Computed values

[GGA-PBEsol] Ru solute at the Σ5(310)[001] STGB in bcc Mo, one solute atom per 0.78 nm² (remark: the same calculation in r2SCAN missed its lab check): segregation energy at the preferred site with respect to the substitutional position in bulk Mo (negative = exothermic) = -0.66 eV